First-principles data

| Compound | Symmetry | System | Theory | Remark | Result |
|---|---|---|---|---|---|
| bixbyite In₂O₃ | Ia3̄ | nitrogen at an interstitial site, net spin 1 μB at charge +4 and 0 μB at charge +3, in a metastable form at charge +3 | DFT-HSE06 | the same atoms are lower as another defect; the host also self-traps holes; such energies were too low in their lab check | vertical photoionization energy for hole emission from charge state +4 2.18 eV |
| baddeleyite-type HfO₂ | - | sulfur dopant on an oxygen site, charge -1, at a 3-fold site of O, C1 symmetry | RPBE at r2SCAN's lattice | - | mean S–Hf distance (defect S to 2 Hf neighbours) 2.384 Å |
| an antiparallel bilayer of CdCl2 on GaSe in AbbA CbA stacking | - | sites lettered from the bottom, anions in capitals, strained to a common lattice | rev-vdW-DF2 with spin-orbit coupling | not checked against measurements | valence-band maximum (VBM) energy referenced to the upper vacuum level, at a fraction 0.25 of the path from Γ to K -5.893 eV; layer 1 contribution to the VBM (layers counted from the bottom) 96 %; layer 2 contribution to the VBM (layers counted from the bottom) 4 %; conduction band edge at Γ with respect to the vacuum level above the slab -4.364 eV; fraction of the CBM state localized on layer 1 from the bottom 52 %; fraction of the CBM state localized on layer 2 from the bottom 48 % |
| the aqueous oxidation of the Si-Si bond of SiH2(NH2)-SiH3 (a cluster model of silicon-rich nitride) by HO2⁻ | - | 3 further explicit waters, etchant at 1 mol/L, multistep oxidation | B3LYP-D4/C-PCM | this method missed its lab check; probably overstates the barrier, as another protonated group would leave first | free energy rise between the two structures that determine the ωB97M-V barrier (25 °C) 39.9 kJ/mol |
| NiAl | Pm3̄m | under a constant hydrostatic tension of 2 GPa, in tension along [100], other stresses relaxed, stress and strain counted from the hydrostatic state | DFT-r2SCAN | past the first instability in r2SCAN | volume change at 55% tensile strain 22.3 %; volume change at 57.5% tensile strain 24.1 %; volume change at 60% tensile strain 25.8 %; volume change at 62.5% tensile strain 27.6 %; volume change at 65% tensile strain 29.3 %; volume change at 67.5% tensile strain 31.1 % |
| fluorine-passivated α-Al₂O₃(0001) with 10.2 fluorine atoms per nm² | - | ligand transfer F* + AlCl(CH3)2 → CH3* + AlFCl(CH3), which hands CH3 to a top Al atom (originally bonded to 2 O and 2 F; already with 2 CH3 in place of as many F), 1.37 nm² cell | HSE06-D3(BJ)//r2SCAN+rVV10 | not checked against measurements; the starting surface has a lower form | ΔE_ads before reaction (negative if bound) -1.61 eV; final-state energy before desorption, relative to the separated reactants 0.81 eV |
| InF₃(011̄2) surface | - | reaction In(tfac)2* + F* + Htfac(g) → In(tfac)3* + HF(g) (tfac = trifluoroacetylacetonate) at a top In atom (originally bonded to 6 F), 1.17 nm² cell | ωB97M-V//r2SCAN+rVV10 | not checked against measurements; a state may be metastable; crowded by its periodic images | ΔE of ligand uptake 0.65 eV |
| Mn substituting for Al at the Σ5 (310)[001] symmetric tilt grain boundary in θ-CuAl2 | - | 1.1 solute atoms per nm² | LDA + Landauer transport | the same calculation in r2SCAN missed its lab check on pure metals' clean boundaries; may include another fault beside the boundary; what a magnetic solute adds depends strongly on the functional; may not be converged | spin-up resistance-area product 1.05 fΩ m²; RA_↓ 1.16 fΩ m² |
| amorphous indium-gallium oxide (2:1 In:Ga) | - | O atom (neighbours Ga at 2.10 Å (which has 5 O), In at 2.13 Å (6 O), In at 2.15 Å (6 O), In at 2.22 Å (6 O)), defect-free, quenched sample 5, 1 eV broadening, energy scale calibrated to ZnO's measured peak | LAK with a full core hole on r2SCAN geometries | not checked against measurements; a learned potential made the glass | oxygen K-edge photoabsorption cross section at peak 1 of 3 1.20 Mb; O K-edge XAS intensity at the top of peak 2 of 3 (as a cross section) 0.77 Mb; O K-edge NEXAFS cross section at the 3rd of 3 maxima 0.73 Mb |
| rhombohedral Bi₂Se₃ | - | nitrogen dopant on a selenium site, on the 6c site with 3 Bi neighbours at a mean 2.85 Å | r2SCAN+rVV10 | - | Bader charge on N for defect charge state q = -1 -1.35 e |
| tetragonal (P42/nmc) ZrO2 with Si on 3.12% of the cation sites and Ti on 3.12% of the cation sites | - | stress-free, one quasi-random Zr30SiTiO64 cell | DFT-PBEsol | not checked against measurements | mean optical dielectric constant 5.54 |
| HF-induced splitting of Al(OH)F(H₂O)-NHAl(OH)₂(H₂O) (AlN model cluster) at its Al–N bond under aqueous conditions | - | 3 further explicit waters, etchant at 1 mol/L, a path on which the metal first binds the new group | ωB97M-V/SMD//B3LYP-D4 | this method missed its lab check; includes the metal's uptake of water; the metal may hold too few waters; forms with a further bridge, which can be much lower, were left out | ΔEel(separated reactants → reactant complex) -111.3 kJ/mol; ΔE‡_el (separated reactants → TS1, Al-F bond formation) -72.9 kJ/mol; electronic energy of the pre-cleavage intermediate bearing a new non-water ligand on the metal, referenced to the free reactants -134.0 kJ/mol; second-step (Al–N bond scission) transition-state electronic energy relative to the reactants at infinite separation -68.9 kJ/mol; E_elec(PC) rel. to isolated reactants -172.1 kJ/mol |